Computed values

gas-phase reaction e + MoF2Cl3 → MoF2Cl2 + Cl⁺ + 2e by ωB97M-V//ωB97X-D3(BJ) (remark: not checked against measurements) → thermochemical reaction threshold ΔE(0 K) 15.14 eV
gas-phase ion-pair formation e⁻ + Ru(EtCp) → Ru⁺ + EtCp⁻ + e⁻ by CCSD(T)//ωB97X-D3(BJ) (remark: not checked against measurements; some of this molecule's thresholds have a large triples correction; an atom's spin-orbit lowering may be too small) → thermochemical reaction threshold ΔE(0 K) 8.91 eV
gas-phase dissociative electron attachment e⁻ + B(CH2SiMe3)Cl2 → B(CH2SiMe3)Cl⁻ + Cl by B2GP-PLYP-D3(BJ)//ωB97X-D3(BJ) (remark: not checked against measurements) → thermochemical reaction threshold ΔE(0 K) 4.61 eV
gas-phase dissociative ionization e⁻ + TeHPh → TeH⁺ + Ph + 2 e⁻ by B2GP-PLYP-D3(BJ)//ωB97X-D3(BJ) (remark: not checked against measurements) → thermochemical reaction threshold ΔE(0 K) 11.71 eV
electron-impact cracking of BCl(OH) gas to BCl⁺ + OH + 2e⁻ by r²SCAN-D4//ωB97X-D3(BJ) (remark: not checked against measurements) → thermochemical reaction threshold ΔE(0 K) 14.47 eV
the gas-phase dissociative electron attachment e⁻ + AlMe2(AsH3) → AlMe2⁻ + AsH3 by ωB97M-V//ωB97X-D3(BJ) (remark: not checked against measurements) → thermochemical reaction threshold ΔE(0 K) -0.70 eV
gas-phase dissociative electron attachment e⁻ + InMe2(NiPr2) → InMe2⁻ + NiPr2 by r²SCAN-D4//ωB97X-D3(BJ) (remark: not checked against measurements) → thermochemical reaction threshold ΔE(0 K) 1.21 eV
HCOF⁻ formation by electron attachment to gas-phase CHF2O with loss of a neutral fluorine atom, parent molecule: difluoromethoxy radical by r²SCAN-D4//ωB97X-D3(BJ) (remark: not checked against measurements) → thermochemical reaction threshold ΔE(0 K) 1.74 eV
gas-phase reaction e + CF3CH2OH → OCH2CF3 + H⁺ + 2e, parent molecule: 2,2,2-trifluoroethanol by r²SCAN-D4//ωB97X-D3(BJ) → thermochemical reaction threshold ΔE(0 K) 17.88 eV
the gas-phase dissociative ionization e⁻ + Rh(O2CH)3 → Rh(O2CH)2⁺ + O2CH + 2 e⁻ by ωB97M-V//ωB97X-D3(BJ) (remark: not checked against measurements; a ground state's spin is unsure) → thermochemical reaction threshold ΔE(0 K) 12.28 eV
gas-phase ion-pair formation e⁻ + SnMe3(NMe2) → SnMe3⁺ + NMe2⁻ + e⁻ by B2GP-PLYP-D3(BJ)//ωB97X-D3(BJ) (remark: not checked against measurements) → thermochemical reaction threshold ΔE(0 K) 8.58 eV
gas-phase dipolar dissociation SiF3(OAc) + e⁻ → SiF3⁻ + OAc⁺ (rearranged) + e⁻ by B2GP-PLYP-D3(BJ)//ωB97X-D3(BJ) (remark: not checked against measurements) → thermochemical reaction threshold ΔE(0 K) 10.64 eV
gas-phase ion-pair formation e⁻ + La(iPr-fmd) → La⁺ + iPr-fmd⁻ + e⁻, iPr-fmd: N,N'-diisopropylformamidinato by B2GP-PLYP-D3(BJ)//ωB97X-D3(BJ) (remark: not checked against measurements; a ground state's spin is unsure; an atom's spin-orbit lowering may be too small) → thermochemical reaction threshold ΔE(0 K) 8.26 eV
Ni(NH2)⁻ formation by electron attachment to gas-phase NiBr(NH2) with loss of a neutral bromine atom by CCSD(T)//ωB97X-D3(BJ) (remark: not checked against measurements; a ground state's spin is unsure; an electronic state is unsure) → thermochemical reaction threshold ΔE(0 K) 2.93 eV
gas-phase electron-impact ion-pair formation H2O2 + e⁻ → OH⁺ + OH⁻ + e⁻, parent molecule: hydrogen peroxide by CCSD(T)//ωB97X-D3(BJ) (remark: not checked against measurements) → thermochemical reaction threshold ΔE(0 K) 13.18 eV
the gas-phase dissociative ionization e⁻ + HfOCl2 → HfOCl + Cl⁺ + 2 e⁻ by CCSD(T)//ωB97X-D3(BJ) (remark: not checked against measurements) → thermochemical reaction threshold ΔE(0 K) 17.85 eV